Simulation summary

[DFT-HSE06] alpha-Al2O3, carbon–magnesium defect pair (C(O)–Mg(Al)), charge 0, spin 1/2, about C1 symmetry, nucleus: Al with 5 O at 1.87 to 1.98 Å and 1 C at 1.94 Å, 1.94 Å from the atom with the most spin (remark: the isotropic part lacks core polarization): isotropic hyperfine parameter a for ²⁷Al = -38.1 MHz, axial part b of the aluminum-27 hyperfine interaction (A∥ = A_iso + 2b) = -0.47 MHz
[DFT-HSE06] wurtzite AlN, zirconium–vacancy defect pair (Zr(Al)–Vac(Al)), charge -1, spin 1/2, about C1 symmetry, nucleus: Al with 4 N at 1.88 to 1.90 Å, 4.6 Å from the atom with the most spin (remark: the isotropic part lacks core polarization): isotropic hyperfine parameter a for ²⁷Al = 5.40 MHz, axial part b of the aluminum-27 hyperfine interaction (A∥ = A_iso + 2b) = 1.11 MHz